DFT results

disordered RuO2 layer on Ru(0001), with 3.8 OH per nm² (a model of ruthenium's native oxide) versus amorphous SiO2 with 4.1 OH per nm², initial uptake of tricarbonyl(trimethylenemethane)ruthenium after the inhibitor butanethiol (100 Pa; a full layer wherever it stays), precursor at 10 Pa; transition-state theory on r2SCAN+rVV10 (no better than guessing on published processes) (remark: this method missed its lab check on sticking probabilities; first steps on ideal surfaces, not a film's selectivity; one patch of a glass that a learned potential made; the limits are for a further step that takes 1 s or no time; the reference surface relaxed to a lower form; the slab has a lower form; this approach missed its lab check on selectivity; uptake on oxidised Ru may be too low); log₁₀ of uptake rate on oxidized Ru over SiO2 (lower limit, 250 °C) -11.4; log₁₀ of uptake rate on oxidized Ru over SiO2 (lower limit, 350 °C) -9.5; upper limit of the common logarithm of the ratio of the uptake rate on oxidized ruthenium to that on SiO2 at 250 °C -9.9; upper limit of the common logarithm of the ratio of the uptake rate on oxidized ruthenium to that on SiO2 at 350 °C -6.2